First-principles data

single Re atom on S-deficient freestanding monolayer 1H-WS2, two neighbouring S atoms removed from the top surface | r2SCAN+rVV10 (remark: this method missed its lab check) | binding energy at the most stable site, relative to the free atom (positive = bound): 4.86 eV | ΔE_TS for atom permeation, referenced to the gas-phase atom: -1.18 eV | adsorption energy at the most stable site relative to bulk Re, negative if more stable than the bulk: 3.10 eV | energy relative to bulk Re at the transition state for passing through: 6.79 eV | energy relative to an adatom on the pristine sheet at its deepest site: -3.71 eV | relative energy of the pass-through transition state (zero: adatom on pristine sheet): -0.03 eV
one S atom on free-standing monolayer h-BN with a single B vacancy whose 3 rim atoms are replaced by O | HSE06-D3(BJ) on r2SCAN+rVV10 geometries (remark: barely checked against measurements) | binding energy at the most stable site (relative to the free atom, positive if bound): 0.83 eV | deepest-site energy referenced to an adatom on the defect-free sheet: -0.05 eV
ruthenium (Ru) (P63/mmc), Mo on one Ru site paired with F displaced from the center of a second, vacant Ru site, 96-site supercell, 3.20 Å apart, on lattice sites 2.65 Å apart, sharing no host neighbours, F beside 3 Ru | PBEsol on rescaled r2SCAN geometries (remark: the same calculation in r2SCAN missed its lab check on indium's pairs in Cu and Ag; may include binding to the vacancy beside F; the interaction reaches far, so further shells and periodic images may matter) | pair binding energy (positive when binding is favorable): 0.013 eV
molybdenum (Mo) (Im-3m), B-F pair, with B interstitial and F substituting off-center for Mo,, 108-site supercell, 2.26 Å apart, sharing no host neighbours, B beside 5 Mo, F beside 5 Mo | r2SCAN (remark: not checked against measurements; may include binding to the vacancy beside F; the interaction reaches far, so further shells and periodic images may matter) | pair binding energy (positive when binding is favorable): 1.971 eV
one Na atom on free-standing graphene with a single C vacancy, at 4% biaxial tension | HSE06+rVV10 on r2SCAN+rVV10 geometries (remark: the same calculation in r2SCAN+rVV10 missed its lab check) | binding energy at the most stable site, relative to the free atom (positive = bound): 2.39 eV | ΔE_TS for atom permeation, referenced to the gas-phase atom: 1.54 eV | energy relative to an adatom on the pristine sheet at its deepest site: -1.20 eV | relative energy of the pass-through transition state (zero: adatom on pristine sheet): 2.73 eV
rhodium metal (Rh) (Fm-3m), C-H interstitial pair, 108-site supercell, 3.98 Å apart, sharing 1 host neighbour, C beside 6 Rh, H beside 6 Rh | r2SCAN (remark: not checked against measurements) | pair binding energy (positive when binding is favorable): -0.047 eV
copper (Cu) (Fm-3m), substitutional Ni-S pair (both on Cu sites), 108-site supercell | RPBE on rescaled r2SCAN geometries (remark: the same calculation in r2SCAN missed its lab check on indium's pairs in Cu and Ag) | binding energy E_b in the most energetically favorable arrangement identified (positive values indicate attraction): 0.118 eV
aluminum (Al) (Fm-3m), pair of off-center substitutional F atoms on Al sites, 108-site supercell, 2.27 Å apart, on lattice sites 3.99 Å apart, sharing 2 host neighbours, each F beside 3 Al | RPBE on rescaled r2SCAN geometries (remark: the same calculation in r2SCAN missed its lab check on indium's pairs in Cu and Ag; may include binding to the vacancy beside F; the interaction reaches far, so further shells and periodic images may matter) | pair binding energy (positive when binding is favorable): 0.344 eV